| Formula | Space group | Theory | CIELAB lightness | CIELAB a* (+ red, − green) | b* | Colour coordinate C* (CIELAB) |
|---|---|---|---|---|---|---|
| Sc3Ge2 | P4/mbm | r²SCAN | 75 | -1 | 4 | 5 |
| hexagonal Nb2FeSi3 | P63/mmc | r²SCAN | 77 | 2 | -5 | 5 |
| tetragonal Nb4WIr5 | P4/mmm | r²SCAN | 80 | -3 | -3 | 4 |
| tetragonal LaAg12 | I4/mmm | r²SCAN | 90 | -1 | 5 | 5 |
| NpC | R-3m | r²SCAN | 73 | -1 | 12 | 12 |
| V3Sn | Pm-3n | r²SCAN | 79 | -2 | 2 | 3 |
| Sc2Ir5InSi2 | P4/mbm | r²SCAN | 77 | 1 | 7 | 7 |
| monoclinic Sr3Pt2Sn3 | C2/m | r²SCAN | 76 | -2 | 8 | 8 |
| orthorhombic Sc4HfN5 | Immm | r²SCAN | 43 | -7 | -22 | 23 |
| hexagonal Sr2Cu2SbAs | P-6m2 | r²SCAN | 76 | -3 | 3 | 4 |
| orthorhombic Sc4BiSe2 | Cmcm | r²SCAN | 70 | 2 | 12 | 12 |
| orthorhombic Cu5Ge2 | Cmcm | r²SCAN | 86 | 7 | 10 | 12 |
| tetragonal HfZrPdAu | P4mm | r²SCAN | 74 | -2 | -4 | 4 |
| monoclinic HfNi3Zn9 | C2/m | r²SCAN | 79 | 2 | 3 | 4 |
| tetragonal Ni2RhSb | I-4m2 | r²SCAN | 80 | 0.00 | 9 | 9 |
| LaMgCuIn | F-43m | r²SCAN | 80 | 3 | 3 | 4 |
| rhombohedral MgCu8In3 | R3m | r²SCAN | 88 | -1 | 2 | 3 |
| rhombohedral Sr3La3ScTe8 | R-3m | r2SCAN+rVV10 | 54 | -3 | -13 | 13 |
| cubic HfCo4Ru | F-43m | r²SCAN | 79 | 5 | -1 | 5 |
| tetragonal Ag8As | I4/mmm | r²SCAN | 87 | 2 | 3 | 4 |
| SrTiNi2 | P4/mmm | r²SCAN | 78 | 3 | 12 | 12 |
| VW | Imma | r²SCAN | 79 | 2 | -1 | 2 |
| MgCo2Ge2 | I4/mmm | r²SCAN | 70 | 11 | 0.00 | 11 |
| cubic PdHg | P213 | r²SCAN | 77 | 3 | 6 | 6 |
| La2AgAl4Ge3 | P-4m2 | r²SCAN | 81 | 2 | 3 | 4 |
| Ni2PdBi4 | C2/m | r²SCAN | 82 | 2 | 3 | 4 |
| tetragonal BaPt4Si4 | I4/m | r²SCAN | 71 | -1 | -7 | 7 |
| monoclinic SrCuAu11 | C2/m | r²SCAN | 82 | 3 | 13 | 13 |
| cubic Pd3Al7 | Im-3m | r²SCAN | 81 | 0.00 | 2 | 2 |
| tetragonal MnCo2PtN | P4/mmm | r²SCAN | 78 | -5 | 3 | 6 |
| orthorhombic Hf7Co2As2 | Imm2 | r²SCAN | 75 | 0.00 | 2 | 2 |
| tetragonal Sr2Pd4CuSn3 | P-4m2 | r²SCAN | 79 | 6 | 7 | 9 |